Simulation summary

| compound | symmetry | system | theory | result |
|---|---|---|---|---|
| K2CdPbPSb | Pm | 1 + 1 superlattice | GGA-PBE | mean Pb–neighbor distance (3 nearest neighbors) 2.930 Å; mean Cd–neighbor distance (3 nearest neighbors) 2.714 Å |
| SnPbSSe | Pmn21 | 4 + 4 superlattice | rVV10 | mean Pb–neighbor distance (3 nearest neighbors) 2.977 Å |